Computed values

formula	functional	shortest bond from adsorbate C to surface Mo [Å]	shortest bond from adsorbate H to surface Mo [Å]	longest C-H bond length within the adsorbate [Å]	C-C bond length within the adsorbate [Å]
CH₃CH(ads) on Mo(110)	rev-vdW-DF2	2.15	2.01	1.18	1.51